Within r2SCAN on HSE06 geometries, the Ti-Li pair (Ti_Hf–Li_i) in monoclinic hafnium oxide (charge -1, spin 1, about C1 symmetry, nucleus: Hf with 7 O at 2.06 to 2.25 Å, 3.53 Å from the atom with the most spin) (remark: hardly checked against measurements for such a metal; the isotropic part lacks core polarization) is found to have an isotropic ¹⁷⁷Hf hyperfine coupling a of 3.89 MHz and an axial ¹⁷⁷Hf hyperfine coupling b (A∥ = a + 2b) of -0.09 MHz.